3C-SiC (F-43m) with Ti on 6.25% of the C sites (3.0×10²¹ cm⁻³), periodic array of neutral dopants, at the undoped r2SCAN lattice, site symmetry 3m, no spin-orbit coupling; r2SCAN (remark: not checked against measurements; the valence band edge is ill-defined); mean E − E<sub>VBM</sub> of the Ti d level in the CB 3.63 eV; conduction-band Ti d-level bottom (VBM set to zero) 2.33 eV; upper edge of the titanium d resonance in the conduction band with respect to the valence-band maximum 6.31 eV; filling factor of the Ti d level inside the conduction band (CB) 0.0 %; proportion of the titanium d level in the conduction band residing on titanium 42 %